{"formula": "sapphire (Al2O3)", "case": "interstitial Rh (Rh_i), charge +2, spin 1/2, about Ci symmetry, nucleus: O with 4 Al at 1.88 to 2.08 Å and 1 Rh at 2.16 Å, 2.16 Å from the atom with the most spin, mean of 2 alike", "xc": "hybrid DFT (HSE06)", "net p-electron spin within the atom's projector augmented-wave sphere [electrons]": 0.099}
{"formula": "monoclinic HfO2", "case": "Sc-for-Hf substitution neighboring interstitial Li (Sc_Hf–Li_i), charge +1, spin 1/2, about C1 symmetry, nucleus: O with 1 Li at 2.07 Å, 2 Hf at 2.08 to 2.16 Å and 1 Sc at 2.10 Å, 2.62 Å from the atom with the most spin", "xc": "hybrid DFT (HSE06)", "net p-electron spin within the atom's projector augmented-wave sphere [electrons]": 0.072}